Calculated properties

r2SCAN + SOC predicts that InCd$_{3}$ (No. 221) (r2SCAN structure) (remark: the lattice has imaginary phonons at 295 K in one or more functionals) has a product ρλ of resistivity and mean free path (constant mean free path) of 8.66 ×10⁻¹⁶ Ω m².

TASK predicts that RhTi$_{2}$ (No. 139) (remark: not checked against measurements) has a product ρλ of resistivity and mean free path (constant mean free path, along a) of 12.8 ×10⁻¹⁶ Ω m², a product ρλ of resistivity and mean free path (constant mean free path, along c) of 22.1 ×10⁻¹⁶ Ω m² and a product ρλ of resistivity and mean free path (constant mean free path, averaged over directions) of 14.9 ×10⁻¹⁶ Ω m².